Computed values

We ran r2SCAN+rVV10 on boron oxide (B2O3) [C2/m] and found that its calculated minimum direct band gap is 6.06 eV.
We ran hybrid DFT (HSE06) on CdNi(TeO3)2 [P1] and found that its calculated minimum direct band gap is 3.78 eV and its calculated band gap including spin-orbit coupling is 3.76 eV.
When K2YPuO4 [P2/m] is calculated with DFT (r2SCAN), the calculated minimum direct band gap is 0.99 eV and the calculated band gap including spin-orbit coupling is 0.84 eV.
When Na2SrMnCl6 [R3] is calculated with hybrid DFT (HSE06), the calculated minimum direct band gap is 5.82 eV.